At the optPBE-vdW level, Cu3Sc2InO6 in C2/m, #12 shows a shear modulus (Hill average) of 39.80 GPa, a Young's modulus (Hill average) of 108.2 GPa, an energy of mixing from CuInO2 and CuScO2 in the R-3m structure of 20.17 meV/atom, a Poisson's ratio (Hill average) of 0.359, a longitudinal speed of sound in a polycrystal of 6.014 km/s and a transverse speed of sound in a polycrystal of 2.820 km/s.

At the DFT (PBEsol) level, CaAgF4 in I41/a, #88 shows a shear modulus (Hill average) of 22.40 GPa, a Young's modulus (Hill average) of 60.42 GPa, an elastic constant C11 of 132.9 GPa, an elastic constant C12 of 99.92 GPa, an elastic constant C13 of 43.87 GPa and an elastic constant C33 of 57.42 GPa.

According to rVV10, HfPt2S6 in R-3, #148 has a shear modulus (Hill average) of 20.97 GPa, a Young's modulus (Hill average) of 53.72 GPa, an elastic constant C11 of 121.2 GPa, an elastic constant C12 of 41.63 GPa and an elastic constant C13 of 21.95 GPa.

According to MACE-MPA-0 (machine-learned potential), HfRu6Zn in P-6m2, #187 has a shear modulus (Hill average) of 58.08 GPa, a Young's modulus (Hill average) of 158.8 GPa, an elastic constant C11 of 250.8 GPa, an elastic constant C12 of 158.2 GPa, an elastic constant C13 of 155.1 GPa and an elastic constant C33 of 383.5 GPa.

At the PET-OMat-S (machine-learned potential) level, Nb2Ir9Rh in P4/mmm, #123 shows a shear modulus (Hill average) of 188.9 GPa, a Young's modulus (Hill average) of 470.1 GPa, an elastic constant C11 of 490.6 GPa, an elastic constant C12 of 212.9 GPa, an elastic constant C13 of 212.8 GPa and an elastic constant C33 of 498.2 GPa.

According to PET-OMat-S (machine-learned potential), Zr2Ti2C3 in C2/m, #12 has a shear modulus (Hill average) of 124.5 GPa, a Young's modulus (Hill average) of 299.3 GPa, a Poisson's ratio (Hill average) of 0.202, a longitudinal speed of sound in a polycrystal of 7.755 km/s, a transverse speed of sound in a polycrystal of 4.740 km/s and an elastic Debye temperature of 655.3 K.

At the PET-OMAD-S (machine-learned potential) level, Y6Cu2ZnAg3 in I4mm, #107 shows a shear modulus (Hill average) of 29.68 GPa, a Young's modulus (Hill average) of 77.88 GPa, a highest zone-centre vibration of the computed cell of 162.3 cm⁻¹, an energy of mixing from Y3CuZn2 and Y3CuAg2 in the P4/mmm structure of -0.749 meV/atom, a Poisson's ratio (Hill average) of 0.312 and a longitudinal speed of sound in a polycrystal of 4.041 km/s.

According to MACE-MPA-0 (machine-learned potential), Ta2NbMo13 in P4/mmm has a shear modulus (Hill average) of 106.3 GPa, a Young's modulus (Hill average) of 285.8 GPa, an energy of mixing from Nb3Mo13 and Ta3Mo13 in the Pm-3m structure of 0.167 meV/atom, a Poisson's ratio (Hill average) of 0.344, a longitudinal speed of sound in a polycrystal of 6.390 km/s and a transverse speed of sound in a polycrystal of 3.115 km/s.